We ran DFT (r2SCAN) on dilute-limit Co incorporation in Nb2B3 [Cmcm] and found that its dilute heat of solution of Co is 0.42 eV, its solution enthalpy ΔH_sol of Co at the solid solubility limit is 0.58 eV and its Co-induced volume change per dopant atom is 6.7 Å^3. We ran DFT (r2SCAN) on dilute-limit Co incorporation in Ti6C5 [C2/m] and found that its dilute heat of solution of Co is 2.51 eV, its solution enthalpy ΔH_sol of Co at the solid solubility limit is 2.51 eV and its Co-induced volume change per dopant atom is -3.8 Å^3. We ran DFT (r2SCAN) on dilute-limit Co incorporation in Ti2GeSi3 [C222_1] and found that its dilute heat of solution of Co is 0.69 eV, its solution enthalpy ΔH_sol of Co at the solid solubility limit is 1.80 eV and its Co-induced volume change per dopant atom is -6.1 Å^3. We ran DFT (LDA) on dilute-limit Co incorporation in Nb3B2 [P4/mbm] and found that its dilute heat of solution of Co is 0.70 eV, its solution enthalpy ΔH_sol of Co at the solid solubility limit is 1.12 eV and its Co-induced volume change per dopant atom is -6.4 Å^3. We ran DFT (r2SCAN) on dilute-limit Co incorporation in NbTa5C4 [C2/m] and found that its dilute heat of solution of Co is 1.93 eV, its solution enthalpy ΔH_sol of Co at the solid solubility limit is 1.93 eV and its Co-induced volume change per dopant atom is -3.9 Å^3.